Simulation summary

| formula | space group | system | method | remark | result |
|---|---|---|---|---|---|
| Co1 Cu2 Ni1 | #25 | +2% uniaxial deformation along [100] | PBEsol | - | total magnetic moment per atom 0.49 μB per atom |
| CdI2 | - | sheet, +1% biaxial strain in its plane | PBEsol | - | directional harmonic mean hole mass ⟨1/m$_h$*⟩⁻¹ 0.713 m_0; energy relative to the unstrained structure 1.111 meV per atom; mean in-plane stress (σ$_{xx}$ + σ$_{yy}$)/2 (negative in compression) 0.351 N/m |
| Ba2 Cu3 O8 Y1 | #123 | (001) biaxial strain, ε = +1% | PBEsol | - | mean density of states in a window of roughly ±0.4 eV centred on E$_F$ 0.531 states/eV per atom; energy relative to the unstrained structure 2.271 meV per atom; average in-plane stress (tensile positive) 3.283 GPa |
| Pb3SnSTe3 | P4/mmm | +1% biaxial strain in the (001) plane, other dimensions held | SevenNet-l3i5 (machine-learned potential) | - | energy relative to the unstrained structure 2.090 meV per atom; average in-plane stress (tensile positive) 0.994 GPa |
| Ge6 Si5 Zr1 | #5 | - | PBEsol | - | ρ 4.103 g/cc; mean nearest-neighbour distance 2.418 Å; a 12.66 Å; b-axis lattice constant 5.701 Å; c 7.872 Å; β (conventional cell) 108.1 deg |
| In1 N3 Sc2 | #12 | under uniaxial strain of +1.5% in the [001] direction, other dimensions fixed | PBEsol | - | mean nearest-neighbour distance 2.244 Å; shortest In–neighbor distance in the first coordination shell 2.297 Å; longest In bond length in the first coordination shell 2.347 Å |
| Zr3Ge3N8 | P-6 | - | PBEsol | - | electron band mass 0.35 m_0 |
| Mo1 N1 Si1 W1 | #25 | +3% uniaxial deformation along [010] | PBE | - | a 2.792 Å; b-axis lattice constant 3.078 Å; c 6.111 Å; ρ 10.18 g/cc; mean nearest-neighbour distance 2.285 Å; shortest Mo–neighbor distance in the first coordination shell 2.191 Å |
| Cd1 Hg1 Se3 Zn1 | #44 | - | Stillinger-Weber (force field) | - | lowest Γ-point phonon frequency excluding acoustic modes (imaginary reported as negative) 60.18 1/cm |
| YAl5N6 | R32 | - | PET-OMAD-S+D3(BJ) (machine-learned potential) | - | formation energy -1.42 eV atom⁻¹ |
| GeSi5 | Pmma | -1.6% uniaxial strain along [010] | Tersoff (force field) | - | energy relative to the unstrained structure 2.302 meV per atom; uniaxial stress (+ tensile, − compressive) -2.226 GPa |
| Cs1 F5 Fe2 | #15 | - | PBE+U | - | V/N 17.5 Å3/atom |
| Ag2 Pb1 Se4 Sn1 | #82 | shear strain of +2.25% between the [110] and [001] directions | HSE06@PBE | - | calculated band-gap energy 1.12 eV |
| Hf1 I8 Ti1 | #3 | - | PBE+D3(BJ) | - | a 6.889 Å; b-axis lattice constant 8.236 Å; c 7.051 Å; ρ 5.422 g/cc; mean nearest-neighbour distance 2.708 Å; β (conventional cell) 108.1 deg |
| Fe3 Ni5 Pd1 Pt3 | #6 | - | PBE | - | total magnetic moment per atom 1.18 μB per atom |
| I6 Li1 Sb1 Tl2 | #225 | - | PBEsol | without LO-TO splitting | top zone-centre optical mode 241 1/cm |
| La1 Rb1 S2 | #166 | - | PBEsol | - | electron band mass 0.64 m_0 |
| wurtzite gallium antimonide | #186 | +1% equibiaxial strain in (0001), other strain components zero | vdW-DF-C09 | - | energy relative to the unstrained structure 2.284 meV per atom; average in-plane stress (tensile positive) 1.206 GPa |
| Se5 Ta1 V1 | #107 | - | PBEsol | - | mean density of states in a window of roughly ±0.2 eV centred on E$_F$ 0.662 states/eV per atom; spin polarisation in the vicinity of the Fermi level 2.62 %; largest atomic spin magnetic moment 0.086 μB |
| HfPtS2Se2 | P3m1 | +2% uniaxial strain along [1-100] | PBE0@PBE | - | calculated band-gap energy 1.79 eV |
| Cd4 Se1 Te3 | #8 | - | PBEsol | - | shortest interatomic distance involving Cd 2.664 Å |
| Cd1 Pb1 S1 Te1 | #160 | - | LDA | - | directional harmonic mean hole mass ⟨1/m$_h$*⟩⁻¹ 0.723 m_0 |
| tellurium diiodide | #136 | P = 0.5 GPa | HSE06@PBE | - | calculated band-gap energy 0.90 eV |
| B2 FeRh | Pm-3m | - | optB88-vdW | - | K$_0$ 203 GPa |